Simulation summary

* orthorhombic Ca4Ni (Ibam): r2SCAN meta-GGA magnetization 0.004 T, spin polarization at the Fermi level 12 %
* hexagonal YNi2Ga3 (P6/mmm): r2SCAN meta-GGA Ni–Ga nearest-neighbor distance 2.46 Å, Y–Ni nearest-neighbor distance 2.83 Å